DFT (r2SCAN) run on MnFeOs2 (001) surface in Cmcm, slab: large finished: energy of nitrogen adsorption with the regularized-restored SCAN (r²SCAN) functional = -1.34 eV, energy of oxygen adsorption with the regularized-restored SCAN (r²SCAN) functional = -0.89 eV, difference in adsorption energies (N minus O) at the r²SCAN level = -0.45 eV